First-principles data

Al2Zn4Sc3(110) surface in C2/m, 7.7 Å slab
functional: r2SCAN+D3(BJ)-ATM
electronic DOS in a window of about ±0.2 eV centered on the Fermi energy: 0.748 states/eV per atom